DFT results

Task: estimate the HSE06 result for NiIr2La2(1 0 0) surface (Immm) (8.5-Å-thick slab).
Answer: work function 2.54 eV

Q: What does MS0 give for Cd substituting for Al in Zr2InAl (I4/mmm) (1 in 8)?
A: The density of states within about 0.4 eV of the Fermi level is 0.644 states/eV per atom.